Task: estimate the ωB97M-V//ωB97X-D3(BJ) result for the gas-phase oxidative addition MoCp2 + H2O → MoHCp2(OH) (remark: this method missed its lab check on transition metals' reaction enthalpies).
Answer: reaction enthalpy at 298 K -63.8 kJ/mol, Gibbs energy of reaction at 100 °C and 1 bar 2.1 kJ/mol, Gibbs energy of reaction at 200 °C and 1 bar 19.0 kJ/mol, Gibbs energy of reaction at 300 °C and 1 bar 35.8 kJ/mol and Gibbs energy of reaction at 400 °C and 1 bar 52.2 kJ/mol

Task: estimate the scalar-relativistic r²SCAN result for the Nb + Hg system (two neutral atoms in free space) (lowest-energy state found, with respect to the isolated atoms) (remark: not checked against measurements).
Answer: interaction energy (1.4 Å apart) 49.79 eV, interaction energy (1.5 Å apart) 33.52 eV, interaction energy (1.6 Å apart) 22.58 eV, interaction energy (1.8 Å apart) 10.06 eV, interaction energy (2 Å apart) 4.165 eV and interaction energy (2.2 Å apart) 1.420 eV

Q: What does r²SCAN give for P substituting for Co at the coincidence interface of Si-terminated CoSi2(111) with Ru(0001) (substituting on the most open Co site, one solute atom per 0.86 nm², matched at 7:13 surface cells, rotated by 5.2°, Ru strained by 2% and 2%) (remark: not checked against measurements; an idealized interface, with no sites tried inside the Ru)?
A: The segregation energy from a substitutional site in bulk CoSi2 (negative if bound) is -0.40 eV.

Q: What does GGA-PBEsol give for the band of the torsion of CH3 bonded to N (mixed with the skeletal bend at Si bonded to two C, N and O; skeletal bend at Si bonded to four O; 2 modes per cell) at the reacting site after the step O-H* + SiMe3(NMe2) → O-SiMe2(NMe2)* + CH4 on OH-terminated amorphous SiO$_{2}$ (4.1 OH nm⁻²) (computational cell 1.5 nm² in area) (remark: not checked against measurements; one small patch, and a learned potential made the glass; the product may have lower forms; less sure, as it couples to atoms that were held; rough, from few k-points)?
A: The infrared intensity (per cell, summed over both in-plane directions) is 44 km/mol.

Task: estimate the r²SCAN-D4//ωB97X-D3(BJ) result for gaseous SiCl2(NEtMe) (name: dichloro(ethylmethylamido)silicon) (remark: not checked against measurements).
Answer: vertical ionization energy 7.62 eV, adiabatic ionization energy 6.68 eV, vertical electron affinity 0.95 eV, adiabatic electron affinity 2.06 eV and anion vertical detachment energy 3.01 eV

Q: What does r²SCAN give for the C54 TiSi2(001) / 7 atomic planes of N-terminated rock-salt TiN(111) / C54 TiSi2(001) junction (stack order bottom-up, domain matching of 3:7:3 surface cells, strains within 3%, in-plane rotations of close-packed directions of 18° and 18° across successive interfaces, axis convention a < b < c) (remark: an idealized interface)?
A: The interlayer spacing (between the lower TiSi2 and the TiN) is 1.63 Å, the shortest Si-N distance (between the lower TiSi2 and the TiN) is 1.81 Å, the shortest Si-Ti distance (between the lower TiSi2 and the TiN) is 2.91 Å, the shortest Ti-N distance (between the lower TiSi2 and the TiN) is 1.92 Å and the shortest Ti-Ti distance (between the lower TiSi2 and the TiN) is 2.75 Å.

Task: estimate the PBE0-D3(BJ)//ωB97X-D3(BJ) result for the gas-phase dissociative electron attachment e⁻ + TiCp2Me → TiCpMe⁻ + Cp (remark: not checked against measurements; a ground state's spin is unsure).
Answer: thermochemical threshold energy at 0 K 3.55 eV

Task: estimate the r²SCAN with HSE06 band edges + a polaron self-interaction correction result for a magnesium interstitial defect in ordered Hf$_{0.5}$Zr$_{0.5}$O$_{2}$ (P2$_{1}$) (chemically ordered alloy, growth conditions giving the lowest formation energy, Δμ(Mg) = -0.53 eV with respect to elemental Mg) (remark: a lower state may be missing; not checked against measurements).
Answer: formation energy with Fermi level at valence band top (charge +1) -0.15 eV

Q: What does HSE06-D3//r²SCAN+rVV10 give for TiCl$_{4}$ on hydroxylated SrO-terminated tetragonal SrTiO$_{3}$(001) with 3.3 μ2-OH (Sr–OH–Sr) and 3.3 lattice OH per nm² (0.83 intact molecules per nm²) (remark: not checked against measurements; the real surface's reconstruction is left out; the surface is metastable, as it has a lower form; a bond of the surface opens)?
A: The adsorption energy (negative if bound) is -4.00 eV.

Task: estimate the PBE0-D3(BJ)/SMD//B3LYP-D4 result for the aqueous cleavage of the Al-O bond of Al(OH)2(H2O)-OSi(OH)3 (a cluster model of a silicate of Al) by water (helped by NH3) (hydrolysis in 1 M etchant with 3 extra explicit solvent waters) (remark: this method missed its lab check; the change with temperature is unreliable; the metal has fewer neighbors than in many solids, so may react far more easily than its film; the metal may hold too few waters; ωB97M-V's barriers on metals are below measured ones; forms with a further bridge, which can be much lower, were left out).
Answer: log10 of the Eyring rate per bond in s⁻¹ (80 °C, 1 mol/L of etchant) 0.3

Task: estimate the rev-vdW-DF2//r²SCAN+rVV10 result for the reaction PH3(g) → PH2* + H* (dissociative adsorption; PH2 goes to the Ga atom and H to the P atom) at two bonded surface atoms (bare Ga and bare P) on clean In$_{0.5}$Ga$_{0.5}$P (110) (slab model with a 1.36 nm² lateral cell) (remark: not checked against measurements; one random arrangement of the alloy).
Answer: adsorption energy before reaction (negative if bound) -0.67 eV and reaction energy (from the separated reactants to the product) -0.68 eV

Q: What does HSE give for a Si atom (bonded to 4 N at 1.73 to 1.84 Å and 1 H at 1.77 Å; 1.0 Å into the amorphous Si3N4 from the interface) in a stack of Si3N4 on GaN(1-100) (remark: one small model of the interface)?
A: The intrinsic-atomic-orbital (IAO) charge of Si (ground state) is 1.40 e.

Task: estimate the optB88-vdW//rev-vdW-DF2 result for an adlayer of atomic N on Mo/Si-terminated tetragonal MoSi2(110) (1.25 nm² cell) (remark: not checked against measurements; the surface itself rearranges).
Answer: mean formation energy per adsorbate (5.6 per nm², against N2(g)) -0.81 eV and mean formation energy per adsorbate (8.0 per nm², against N2(g)) -0.63 eV

Q: What does RPBE on rescaled r²SCAN geometries give for ruthenium monosilicide (Pm$\bar{3}$m) (remark: not checked against measurements)?
A: The bulk ballistic conductance per area at 300 K (along [111]) is 0.445 ×10¹⁵ S/m².

Q: What does RPBE give for F on N's site next to a vacancy of N in rock-salt TiN (Fm-3m) (in the lowest form on its migration path) (remark: a rival form or path lies close; not checked against measurements)?
A: The relaxation volume is 5.0 Å³.

Q: What does GGA-PBEsol give for a 6-atom Bi cluster on Si(111), with one H on each top Si atom (lowest form found, unreacted with the surface) (remark: the same calculation in r2SCAN+rVV10 missed its lab check; rests on an intact structure that is metastable against reacting with the surface)?
A: The binding energy per atom against isolated adatoms (positive if bound) is 2.29 eV and the energy to detach one atom as an isolated adatom is 2.94 eV.